Within r2SCAN ΔSCF on r2SCAN+rVV10 geometries, a Si atom (bonded to 4 O, and to Si of the surface) of intact adsorbed Si(OEt)4 on pristine C54 TiSi2(001) (θ = 0.64 nm⁻²) (remark: not checked against measurements; the thin slab distorts; the surface is metastable, as it has a lower form) is found to have a core-level Si 2p3/2 binding-energy shift (relative to Si bonded to 4 O in gaseous Si(OEt)4, after adding the adsorbate-free surface's work function) of -2.10 eV, an initial-state part of the Si 2p3/2 shift (relative to Si bonded to 4 O in gaseous Si(OEt)4, after adding the adsorbate-free surface's work function) of 0.75 eV and a final-state (screening) part of the Si 2p3/2 shift (relative to Si bonded to 4 O in gaseous Si(OEt)4, after adding the adsorbate-free surface's work function) of -2.85 eV. A Si atom (bonded to 2 F, and to O of the surface) of intact adsorbed SiF2 on clean α-Al2O3(0001) surface (θ = 0.73 nm⁻²) was studied in r2SCAN ΔSCF on r2SCAN+rVV10 geometries (remark: not checked against measurements; partly dissociated, with a bond stretched by over 18%; at best metastable, as a reacted form is lower), where its core-level Si 2p3/2 binding-energy shift (relative to Si bonded to 2 F in gaseous SiF2) equals -2.76 eV, its initial-state part of the Si 2p3/2 shift (relative to Si bonded to 2 F in gaseous SiF2) equals -0.50 eV and its final-state (screening) part of the Si 2p3/2 shift (relative to Si bonded to 2 F in gaseous SiF2) equals -2.26 eV. A Si atom (bonded to 3 H and N) of intact adsorbed SiH3(NiPr2) on clean anatase TiO2(101) (θ = 0.86 nm⁻²) was studied in HSE06 ΔSCF on r2SCAN+rVV10 geometries (remark: not checked against measurements), where its core-level Si 2p3/2 binding-energy shift (relative to Si bonded to 3 H and N in gaseous SiH3(NiPr2)) equals -0.08 eV. A Si atom (in Cl3Si; bonded to 3 Cl, and to Cu of the surface) of reacted SiCl4 (split into Cl3Si (on Cu) and Cl (on Cu)) on bare Cu(100) (coverage 0.99 per nm²) was studied in RPBE ΔSCF on r2SCAN+rVV10 geometries (remark: not checked against measurements; other products may be lower), where its core-level Si 2p3/2 binding-energy shift (relative to Si bonded to 4 Cl in gaseous SiCl4, after adding the adsorbate-free surface's work function) equals -4.05 eV. A Si atom (bonded to 3 O and C) of intact adsorbed (3-aminopropyl)triethoxysilane on dehydrated amorphous SiO2 surface exposing strained silicon atoms and bearing 1.4 free OH groups per square nanometer (θ = 0.69 nm⁻²) was studied in HSE06 ΔSCF on r2SCAN+rVV10 geometries (remark: not checked against measurements; one small patch, and a learned potential made the glass; the surface is metastable, as it has a lower form), where its core-level Si 2p3/2 binding-energy shift (relative to Si bonded to 3 O and C in gaseous APTES) equals 0.95 eV. A Si atom (bonded to H and 3 N, and to O of the surface) of intact adsorbed SiH(NMe2)3 on bare monoclinic-phase HfO2 (-111) substrate (θ = 0.76 nm⁻²) was studied in r2SCAN ΔSCF on r2SCAN+rVV10 geometries (remark: not checked against measurements), where its core-level Si 2p3/2 binding-energy shift (relative to Si bonded to H and 3 N in gaseous SiH(NMe2)3) equals 0.78 eV, its initial-state part of the Si 2p3/2 shift (relative to Si bonded to H and 3 N in gaseous SiH(NMe2)3) equals 2.22 eV and its final-state (screening) part of the Si 2p3/2 shift (relative to Si bonded to H and 3 N in gaseous SiH(NMe2)3) equals -1.44 eV. A Si atom (in a molecule with no bond to the surface; bonded to O and 3 C) of intact adsorbed SiMe3(OEt) on Si(100)(2×1) with 0.5 ML OH and 0.5 ML H paired on each dimer, with OH confined to one side of the row (θ = 0.85 nm⁻²) was studied in r2SCAN ΔSCF on r2SCAN+rVV10 geometries (remark: not checked against measurements; the surface is metastable, as it has a lower form), where its core-level Si 2p3/2 binding-energy shift (relative to Si bonded to O and 3 C in gaseous SiMe3(OEt)) equals 0.00 eV, its initial-state part of the Si 2p3/2 shift (relative to Si bonded to O and 3 C in gaseous SiMe3(OEt)) equals 1.02 eV and its final-state (screening) part of the Si 2p3/2 shift (relative to Si bonded to O and 3 C in gaseous SiMe3(OEt)) equals -1.02 eV. A Si atom (in H8NSi3; bonded to 2 H and N, and to O of the surface) of reacted trisilylamine (split into H8NSi3 (on Ga and O) and H (on Ga)) on β-Ga2O3 (010) surface without adsorbates (θ = 0.73 nm⁻²) was studied in HSE06 ΔSCF on r2SCAN+rVV10 geometries (remark: not checked against measurements; the surface is metastable, as it has a lower form; other products may be lower), where its core-level Si 2p3/2 binding-energy shift (relative to Si bonded to 3 H and N in gaseous SiH3(NSi2H6)) equals 0.84 eV. A Si atom (in C3H9Si; bonded to 3 C, and to O of the surface) of reacted SiMe3(OMe) (split into C3H9Si (on O) and CH3O (on Zr)) on bare monoclinic-phase ZrO2 (-111) substrate (θ = 0.75 nm⁻²) was studied in HSE06 ΔSCF on r2SCAN+rVV10 geometries (remark: not checked against measurements; other products may be lower), where its core-level Si 2p3/2 binding-energy shift (relative to Si bonded to O and 3 C in gaseous SiMe3(OMe)) equals -0.27 eV. Within PBEsol ΔSCF on r2SCAN+rVV10 geometries, a Si atom (bonded to 3 C and Cl) of intact adsorbed SiMe3Cl on bare Si0.5Ge0.5(100), with buckled dimers (p(2×2)) (coverage 0.82 per nm²) (remark: not checked against measurements; one random arrangement of the alloy; at best metastable, as a reacted form is lower) is found to have a core-level Si 2p3/2 binding-energy shift (relative to Si bonded to 3 C and Cl in gaseous SiMe3Cl) of -0.26 eV. Within PBEsol ΔSCF on r2SCAN+rVV10 geometries, a Si atom (in SiH; bonded to H, and to 3 W of the surface) of the adsorbed product of the step SiH3(NiPr2) → SiH3* + NiPr2* on clean W(110) (θ = 0.88 nm⁻²) (remark: not checked against measurements; the product may have lower forms) is found to have a core-level Si 2p3/2 binding-energy shift (relative to Si bonded to 3 H and N in gaseous SiH3(NiPr2), after adding the adsorbate-free surface's work function) of -1.64 eV. Within PBEsol ΔSCF on r2SCAN+rVV10 geometries, a Si atom (bonded to 4 I, and to Si of the surface) of intact adsorbed SiI4 on clean CoSi2(111) surface with Si–Co–Si trilayer termination (θ = 0.91 nm⁻²) (remark: not checked against measurements; at best metastable, as a reacted form is lower) is found to have a core-level Si 2p3/2 binding-energy shift (relative to Si bonded to 4 I in gaseous SiI4, after adding the adsorbate-free surface's work function) of -2.58 eV.